Simulation summary

ordered Zr2Zn0.5Cd0.5 (P4/nmm) was studied in PET-MAD-S 1.6 (machine-learned potential), where its incompressibility equals 81 GPa.

Within EAM (force field), ordered W0.5Mo0.5 (Cmm2) is found to have an atomic volume of 15.8 Å³/atom.